Calculated properties

[HSE06 on r2SCAN geometries] amorphous InGaZnO4 of low density (4.75 g/cm³), In atom (with a share of the trapped electrons; neighbours O at 2.17 and 2.22 Å; nearest metal Zn at 3.21 Å; 3.54 Å from the defect) at interstitial H (charge -1; as a hydroxyl; nearest metals Ga at 2.4 Å, Ga at 2.5 Å, Zn at 2.5 Å, Zn at 3.2 Å and In at 3.4 Å) (remark: such values missed their lab check, which had only other elements; a learned potential made the glass; metals trap two of the electrons, and in HSE06 such forms are almost never as stable as charge +1; includes a lasting rearrangement of the glass): C_Q(¹¹⁵In) = -421 MHz, η_Q = 0.86